1T-HfS2 (P-3m1), -2% biaxial strain in the (0001) plane by LDA => energy relative to the unstrained structure 9.875 meV atom⁻¹, ⟨σ_∥⟩ (tension positive) -3.991 GPa